Computed values

* monoclinic PtAuSe4 (P2/m, No. 10): r2SCAN+D4 V/N 21.7 Å^3/atom
* Fe9Al2B9 (Cmcm): r²SCAN V/N 8.6 Å^3/atom
* tetragonal Pr2ZnO4 (P42/ncm, No. 138): HSEsol V/N 13.4 Å^3/atom
* trigonal Rh5Ge3 (P-3m1, No. 164): r²SCAN V/N 15.0 Å^3/atom